Calculated properties

one K atom on free-standing graphene with a V_1 defect (single C vacancy) | rev-vdW-DF2 on r2SCAN+rVV10 geometries (remark: the same calculation in r2SCAN+rVV10 missed its lab check) | E_b at the lowest-energy site, relative to the free atom (positive = bound): 2.36 eV | ΔE_TS for atom permeation, referenced to the gas-phase atom: 6.24 eV | relative energy of the deepest site (zero: adatom on pristine sheet): -1.11 eV | ΔE_TS for passing through the sheet (ref. adatom on pristine sheet): 7.48 eV
Au/1H-WSe₂ free-standing monolayer with a four-Se vacancy cluster made of two adjacent empty columns (one Au atom) | RPBE on r2SCAN+rVV10 geometries (remark: the same calculation in r2SCAN+rVV10 missed its lab check) | E_b at the lowest-energy site, relative to the free atom (positive = bound): 2.02 eV | ΔE_TS for atom permeation, referenced to the gas-phase atom: -0.41 eV | relative energy of the deepest site (zero: adatom on pristine sheet): -1.77 eV | ΔE_TS for passing through the sheet (ref. adatom on pristine sheet): -0.16 eV
Al (space group Fm-3m), substitutional Ti-Ti pair on Al sites, 3.85 Å pair in a 108-site cell, parent sites 3.99 Å apart, 4 host atoms common to both first shells | RPBE on rescaled r2SCAN geometries (remark: the same calculation in r2SCAN missed its lab check on indium's pairs in Cu and Ag; takes r2SCAN's k-mesh correction, which is too large for this functional) | binding energy of the complex (positive if association is favoured): 0.123 eV
one F atom on free-standing monolayer h-BN with a single B vacancy | HSE06-D3(BJ) on r2SCAN+rVV10 geometries (remark: barely checked against measurements; a lower state that displaces an atom of the sheet isn't counted) | E_b (most stable site, vs. free atom, positive when bound): 2.85 eV | energy relative to ½ F2 (at its deepest site): -2.09 eV | energy relative to an adatom on the pristine sheet (at its deepest site): -1.76 eV
single Cu atom on free-standing ML 1H-WS₂ with an in-plane S divacancy, both vacancies in the top face at adjacent sites | r2SCAN+rVV10 (remark: this method missed its lab check) | E_b at the lowest-energy site, relative to the free atom (positive = bound): 3.18 eV | ΔE_TS for atom permeation, referenced to the gas-phase atom: 1.01 eV | relative energy of the deepest site (zero: Cu atom in its bulk): 0.96 eV | energy at the through-sheet saddle point with respect to bulk copper: 5.15 eV | relative energy of the deepest site (zero: adatom on pristine sheet): -1.73 eV | ΔE_TS for passing through the sheet (ref. adatom on pristine sheet): 2.46 eV
one Mg atom on suspended single-layer 1H-WSe₂ with two vertically aligned Se vacancies, one per face | RPBE on r2SCAN+rVV10 geometries (remark: the same calculation in r2SCAN+rVV10 missed its lab check) | E_b at the lowest-energy site, relative to the free atom (positive = bound): 0.29 eV | ΔE_TS for atom permeation, referenced to the gas-phase atom: 2.54 eV | relative energy of the deepest site (zero: adatom on pristine sheet): -0.34 eV | ΔE_TS for passing through the sheet (ref. adatom on pristine sheet): 2.49 eV
Cu (space group Fm-3m), C-O pair (interstitial C and interstitial O), 108-site supercell, 3.75 Å apart, sharing 1 host neighbour, C beside 6 Cu, O beside 6 Cu | DFT (r2SCAN) (remark: not checked against measurements) | binding energy of the complex (positive if association is favoured): 0.117 eV
one Ta atom on free-standing monolayer h-BN with a single B vacancy, at 6% biaxial tension | HSE06+rVV10 on r2SCAN+rVV10 geometries (remark: the same calculation in r2SCAN+rVV10 missed its lab check) | E_b at the lowest-energy site, relative to the free atom (positive = bound): 12.87 eV | ΔE_TS for atom permeation, referenced to the gas-phase atom: -12.86 eV